Computed values

Q: What does DFT-r2SCAN give for an H atom (neighbours Ga at 1.68 Å (which has 4 O), In at 2.03 Å (5 O); nearest O at 2.43 and 2.51 Å) at an O vacancy holding one H (charge +1; as H on metal; the missing O was bonded to 3 In and 1 Ga; nearest metals Ga at 1.9 Å, In at 2.3 Å, In at 2.4 Å, In at 2.5 Å and In at 3.0 Å) in InGaZnO4 (amorphous, low density, 5.53 g/cm³) (remark: such values missed their lab check, which had only other elements; a learned potential made the glass)?
A: The ²H QCC (C_Q) is 0.044 MHz and the quadrupolar asymmetry parameter ηQ is 0.67.